First-principles data

rhombohedral Mn2V3GaS8 (manganese vanadium gallium sulfide) [R-3m, No. 166]
functional: HISS
remark: not the ground state
volume: 19.2 Å³ per atom

La2Fe2CoPtB4 [C222], -0.75% uniaxial strain along [001]
functional: PET-MAD-S 1.6 (machine-learned potential)
volume: 14.0 Å³ per atom